DFT results

When alpha-MgCl2 in R-3m is calculated with PBE+D3(BJ) (remark: doubtful), the c is 17.60 Å. As measured, MgCl2 (R-3m) has a = 3.632, c = 17.795 Å (chloromagnesite, 298 K, X-ray diffraction).
We ran GGA-PBE on Ti3Ta3Al2C4 in P-3m1 (-0.8% biaxial strain in the (11-20) plane) and found that its c is 18.78 Å, its density ρ is 8.425 g/cc, its average nearest-neighbor distance is 2.259 Å, its min. C–1NN distance is 2.075 Å, its largest C–ligand distance in the first coordination shell is 2.222 Å and its lattice strain perpendicular to the (11-20) planes is 0.405 %.
We ran GGA-PBE on InAl3P4 in R3m (+1.5% biaxial strain in the (10-10) plane) and found that its c is 39.55 Å, its density ρ is 2.936 g/cc, its average nearest-neighbor distance is 2.419 Å, its min. In–1NN distance is 2.513 Å, its largest In–ligand distance in the first coordination shell is 2.602 Å and its lattice strain perpendicular to the (10-10) planes is -0.972 %.
When Ba2ScTaO6 in P4/mmm (+1.5% uniaxial strain along [100]) is calculated with GGA-PBEsol, the c is 8.250 Å, the density ρ is 7.112 g/cc, the average nearest-neighbor distance is 2.164 Å, the min. Sc–1NN distance is 2.036 Å, the largest Sc–ligand distance in the first coordination shell is 2.180 Å and the strain averaged over the two transverse directions is -0.324 %.
We ran GGA-PBE on nickeline (NiAs) (+2.25% uniaxial strain along [11-20]) and found that its c is 5.021 Å, its density ρ is 7.582 g/cc, its average nearest-neighbor distance is 2.455 Å, its min. As–1NN distance is 2.455 Å, its largest As–ligand distance in the first coordination shell is 2.467 Å and its strain averaged over the two transverse directions is -0.824 %. When unstrained NiAs (niccolite, P63/mmc) is measured, a = 3.609, c = 5.019 Å. When unstrained NiAs (nickeline, P63/mmc) is measured, the density is 7.8 g/cm³ (printed as specific gravity).
When Tl5Te3 in I4/mcm (+2% biaxial strain in the (100) plane) is calculated with GGA-PBEsol, the c is 12.96 Å, the density ρ is 9.293 g/cc, the average nearest-neighbor distance is 3.184 Å, the min. Tl–1NN distance is 3.166 Å, the largest Tl–ligand distance in the first coordination shell is 4.085 Å and the lattice strain perpendicular to the (100) planes is -1.600 %. Experimentally, unstrained Tl5Te3 (Cr5B3 type, I4/mcm) has a density of 9.29 g/cm³ (X-ray density, X-ray diffraction). Experimentally, unstrained Tl5Te3 (tetragonal, I4/mcm) has a = 8.929, c = 12.607 Å (298 K).
When Hg4Sb in R-3m is calculated with GGA-PBEsol (remark: doubtful), the c is 36.24 Å.
When Hf2GeSiO8 in I-4 (-1.5% biaxial strain in the (110) plane) is calculated with GGA-PBE, the c is 10.40 Å, the density ρ is 8.075 g/cc, the average nearest-neighbor distance is 1.790 Å, the min. Ge–1NN distance is 1.778 Å, the largest Ge–ligand distance in the first coordination shell is 1.784 Å and the lattice strain perpendicular to the (110) planes is 1.248 %.